DFT results

Pd₂GdSi₂ (I4/mmm), [001] axis strained uniaxially by -3% by PBEsol+SOC → total magnetic moment per atom 1.4 μ_B/atom
VCrPt6 (P4/mmm), -1.5% biaxial strain in the (001) plane by DFT-PBEsol → total magnetic moment per atom 0.5 μ_B/atom
Fe4IrNiSi2 (P-4m2) by DFT-HSE06 → total magnetic moment per atom 1.4 μ_B/atom
Ga₂Fe₂S₅ (P3̄m1) by r2SCAN+rVV10 (remark: not the ground state) → total magnetic moment per atom 0.9 μ_B/atom
Cu₅NiCoRu₃ (P4mm), pressurized to 8 GPa by DFT-HSE06 → total magnetic moment per atom 0.7 μ_B/atom
MoCuF₆ (R3̄) by vdW-DF-C09 → total magnetic moment per atom 0.1 μ_B/atom
MnMgTeO₆ (P312), pressurized to 8 GPa by PBEsol+SOC (remark: not the ground state) → total magnetic moment per atom 0.3 μ_B/atom
NbCrO₃ (R3̄c) by LDA+U → total magnetic moment per atom 0.9 μ_B/atom